DFT results

According to PBEsol + non-self-consistent spin-orbit coupling on rescaled r2SCAN geometries, a freestanding 0.42-nm-thick (110)-oriented thin film of PtAl₂ (Fm-3m) (2-layer slab at 300 K, current in the [1-10] direction) (remark: not checked against measurements) has a ballistic conductance per width of 4.47 G₀/nm, a ballistic conductance per cross-sectional area of 0.832 ×10¹⁵ S/m², a ratio to the bulk's ballistic conductance per area of 0.971 and a ratio to the bulk's conductivity (at the same constant relaxation time) of 0.711.